Simulation summary

Crystal  Symmetry  Case  Functional  Remark  Specific surface energy [J m⁻²]  experiment
rhombohedral SnGeSeTe  R3m  (112̄0) slab, 19.1 Å thick  vdW-DF-C09  doubtful: it includes the strain energy of another functional's geometry  0.56  -
K  Im-3m  (111) surface, 12.2 Å film  DFT-PBE  -  0.13  K (bcc, Im-3m): mean surface energy = 0.149 J/m²
RuO2  P42/mnm  (100) surface, 11.2 Å film  DFT-PBE  doubtful: it includes the strain energy of another functional's geometry  1.36  -
rhombohedral In₅P₃As₂  R3m  (112̄0) slab, 4.2 Å thick  PET-MAD-S 1.6+D3(BJ) (machine-learned potential)  -  0.66  -
tetragonal WGeSi  I4mm  (110) slab, 6.9 Å thick  PET-MAD-S 1.6 (machine-learned potential)  -  1.81  -
Nb3MoCN2  I4mm  (100) surface, 10.9 Å film  PET-OMat-S (machine-learned potential)  -  1.25  -
monoclinic HfTiSi₂  P2₁/m  (010) slab, 7.4 Å thick  DFT-PBEsol  doubtful: it includes the strain energy of another functional's geometry  2.10  -
NaTl-type LiCd  Fd3̄m  (111) slab, 7.6 Å thick  rSCAN  doubtful: it includes the strain energy of another functional's geometry  1.14  -
cubic BN  F4̄3m  (110) slab, 6.4 Å thick  RPBE  doubtful: it includes the strain energy of another functional's geometry  2.53  -
MgO  -  (110) slab, 16.5 Å thick  DFT-PBE  -  2.14  MgO (Fm-3m): mean surface energy = 1 J/m² (298 K)
W  -  (110) slab, 9.0 Å thick  DFT-PBE  -  3.29  W (bcc, Im-3m): mean surface energy = 2.8 J/m²
MnP-type PdGe  Pnma  (010) surface, 5.3 Å film  DFT-PBEsol  -  1.30  -
TiO2(B)  C2/m  (001) surface, 6.3 Å film  Buckingham (force field)  -  1.04  TiO2 (rutile, P42/mnm): mean surface energy = 2.2 J/m² (calorimetry)
hexagonal close-packed Mg  -  (101̄0) slab, 5.5 Å thick  LDA (VWN)  doubtful: it includes the strain energy of another functional's geometry  0.69  Mg (P63/mmc): mean surface energy = 0.79 J/m²
CsCl-type SiRu  Pm3̄m  (110) slab, 4.1 Å thick  DFT-PBE  doubtful: it includes the strain energy of another functional's geometry  1.74  -
trigonal W₂Mo  P3̄m1  (101̄0) slab, 3.9 Å thick  DFT (LDA)  doubtful: it includes the strain energy of another functional's geometry  3.98  -